Calculated properties

1. HfC in Fm-3m, Ti migration by the vacancy mechanism, on Hf's site, paired with a vacancy of Hf: optB86b-vdW on r2SCAN geometries (remark: not checked against measurements; a lower path may be missing; activation energies built on it missed their lab check) activation energy for migration in three dimensions 5.64 eV, highest transition-state energy among the impurity hops, referenced to the ground-state impurity–vacancy complex 5.64 eV
2. amorphous multicomponent oxide with In, Ga and Zn cations in a mole ratio of 1:3:2, Zn atom (neighbours O at 1.93, 1.94 and 2.13 Å; H at 1.68 Å; nearest metal Ga at 2.98 Å; 1.68 Å from the defect) at an O vacancy holding one H (charge +1; as H on metal; the missing O was bonded to 2 In, 1 Ga and 1 Zn; nearest metals In at 2.0 Å, Zn at 2.1 Å, In at 2.4 Å, Ga at 3.0 Å and Ga at 3.3 Å): r²SCAN (remark: such values missed their lab check; a learned potential made the glass) nuclear quadrupole coupling constant C_Q of ⁶⁷Zn 23.0 MHz, electric-field-gradient (EFG) asymmetry η 0.47
3. NH-terminated TiN(111) (1 ML of NH on the sites of the next N layer), surface N atom (bonded to 3 Ti, and to Ti of the adsorbate; 0.1 Å above the adsorbate-free surface's top heavy atom) beside the adsorbed product of the step N-H* + Ti(OiPr)4 → N-Ti(OiPr)3* + iPrOH, surface concentration Γ = 1.08 nm⁻²: r2SCAN on r2SCAN+rVV10 geometries (remark: an idealized termination; the product may have lower forms; the hole is probably overscreened in this small cell) Bader charge of N with the core hole (hole charge included) -1.34 e
4. the gas-phase reaction Hf(CH3O)3Cp + Si(OH)3(Si(OH)3) → Hf(Si(OH)3)(CH3O)2Cp + Si(OH)3(OCH3), second reactant: a molecular model of an oxygen vacancy, which is an Si-Si bond; surface modeled: silica: r2SCAN-D4 on a saddle from the learned potential OrbMol-v2 (remark: not checked against measurements; DFT didn't confirm this saddle) electronic energy of the transition structure in step 2 of the 2-step singlet mechanism referenced to the isolated reactants -10.2 kJ mol⁻¹
5. alpha-Al2O3, (Hf_Al + Hf_Al) complex, charge -1, spin 1/2, about Ci symmetry, nucleus: Al with 6 O at 1.85 to 1.99 Å, 3.57 Å from the atom with the most spin, mean of 2 alike: HSE06 (remark: the isotropic part lacks core polarization) principal ²⁷Al hyperfine coupling of smallest magnitude 8.54 MHz, intermediate-magnitude principal value of the ²⁷Al hyperfine tensor 8.56 MHz, principal ²⁷Al hyperfine coupling of largest magnitude 10.3 MHz
6. bare (-111) surface of monoclinic HfO2, Si atom (bonded to 3 Cl and Si) of intact adsorbed Si2Cl6, surface concentration Γ = 0.76 nm⁻²: r2SCAN ΔSCF on r2SCAN+rVV10 geometries (remark: not checked against measurements; at best metastable, as a reacted form is lower) ΔBE(Si 2p3/2) vs. Si bonded to 3 Cl and Si in Si2Cl6(g) -1.57 eV, ΔBE_initial-state(Si 2p3/2) vs. Si bonded to 3 Cl and Si in Si2Cl6(g) -0.38 eV, Si 2p3/2 final-state shift vs. Si with 3 Cl and one Si as nearest neighbors in Si2Cl6 vapor -1.19 eV
7. a regular Hf-O bond near the interface of amorphous HfO2 on amorphous SiO2, 0.9 Å into the amorphous HfO2 from interface 2, total charge 0, reaction: Hf-O + H2 → Hf-H + H-O: r2SCAN + transition-state theory with a kT/h prefactor (remark: one path at one site in one model; the bonds that change differ from those named; not checked against measurements) base-10 logarithm of the zero-point-corrected forward rate in s⁻¹ at 125 °C -5.1, base-10 logarithm of the zero-point-corrected forward rate in s⁻¹ at 400 °C 2.5, log10(k_reverse [s⁻¹]) at 125 °C, incl. ZPE 6.9, log10(k_reverse [s⁻¹]) at 400 °C, incl. ZPE 9.6
8. NO overlayer on Ir(100), slab cell with a surface area of 1.19 nm²: RPBE//rev-vdW-DF2 (remark: a forced packing, past saturation) E_ads per adsorbate at 14.3 nm⁻² (average, negative = bound) -1.22 eV, E_ads per adsorbate at 15.1 nm⁻² (average, negative = bound) -0.93 eV
9. hexagonal NbB2 in P6/mmm, W diffusion via vacancies, on the Nb sublattice, in a pair with one Nb vacancy: r²SCAN (remark: not checked against measurements; the ideal crystal is unstable in this method; activation energies built on it missed their lab check) in-plane migration barrier, (001) plane 5.66 eV, Em (3D), upper bound 8.26 eV, highest transition-state energy among the impurity hops, referenced to the ground-state impurity–vacancy complex 5.34 eV
10. hexagonal Ti in P63/mmc, Rh_i migration: optB86b-vdW on r2SCAN geometries (remark: not checked against measurements; activation energies built on it missed their lab check) activation energy for migration in three dimensions 0.30 eV
11. Zr at an Ti site in a-Ti38B25N37, averaged over sites: RPBE on r2SCAN geometries (remark: not checked against measurements; a learned potential made the glass; sites were chosen for an easy hop of the host's atom) impurity–vacancy binding energy with a neighboring V_Ti (positive values mean attraction) 0.30 eV, Em into a neighbouring V_Ti 0.92 eV, activation energy offset from titanium self-diffusion by vacancy hopping (migration energy difference minus vacancy binding energy) -0.54 eV
12. bare Rh(111), band of the rock of CH3 bonded to C (mixed with the twist of CH2 bonded to C and Rh; the 4th highest in wavenumber of 4 such; one mode per cell) at the reacting site after the step ZnEt2 → ZnEt* + Et*, 1.0 nm² cell: r2SCAN+rVV10 (remark: such values missed their lab check in r2SCAN+rVV10; the product may have lower forms) vibrational frequency in the harmonic approximation 865 1/cm, harmonic wavenumber after deuteration (H → D) 623 1/cm